Crystal; Symmetry; System; Functional; Ionization energy [eV]
Sb6S4Te5; C2/m, no. 12; 2D form, 1 layer; HSE06+D3; 5.60
Tl4InBr5; I4/m, no. 87; (110) surface, 7.3 Å film; DFT (PBEsol); 4.86
SnGe5; P2_1/m, no. 11; (010) surface, 6.2 Å film, hydrogen-capped; DFT (PBEsol); 4.55
SrHSBr; P63mc; (11-20) surface, 9.3 Å film; HSE12s; 6.84
RbAgInCl6; C2, no. 5; (100) surface, 13.8 Å film; r2SCAN+D3(BJ)-ATM; 6.54
NaCdPS4; I-4; (100) surface, 9.6 Å film; TASK; 6.23
In3PAs2; Imm2, no. 44; (100) surface, 8.5 Å film; DFT (r2SCAN); 5.25
BaBi2O6; P-31m; (11-20) surface, 5.6 Å film; DFT (PBEsol); 7.14